{"compound": "(111)-oriented silicon with 66.7% H and 33.3% Br surface coverage at +0.7% strain", "method": "PBEsol", "ΔE_graft [eV per site]": -0.254}